Within DFT (r2SCAN), monoclinic RbMg6BF16 (P2_1/m, no. 11) is found to have a bulk elastic modulus of 48 GPa.
trigonal V6InSe8 (P-3, no. 147) was studied in DFT (r2SCAN), where its bulk elastic modulus equals 56 GPa.
Within DFT (r2SCAN), monoclinic Cu2La4Te3(10-1) (C2/m, no. 12) is found to have an electron work function of 3.07 eV.
Within hybrid DFT (HSE06), cubic MoCu4O5 (P-43m, no. 215) is found to have a ΔEf of -1.03 eV/atom.
Within DFT (r2SCAN), cubic Re2WNb(110) (Fm-3m, no. 225) is found to have an electron work function of 4.71 eV.
triclinic TiPb2OF6(11-1) (P1, no. 1) was studied in DFT (r2SCAN), where its surface energy per unit area equals 0.38 J/m^2.
monoclinic RhPtLiO4 (P2_1/m, no. 11) was studied in evGW0 from r2SCAN, where its minimum vertical QP gap in eigenvalue-only self-consistent GW with fixed W (evGW0) equals 2.14 eV.
rhombohedral GeNCl (R3m, no. 160) was studied in r2SCAN+rVV10, where its bulk elastic modulus equals 63 GPa.